We ran r²SCAN on ScHfNiPt (space group F$\bar{4}$3m) and found that its mean Bader basin volume (Sc) is 10.2 Å³, its mean Bader basin volume (Hf) is 13.9 Å³, its mean Bader basin volume (Ni) is 17.8 Å³ and its mean Bader basin volume (Pt) is 25.9 Å³.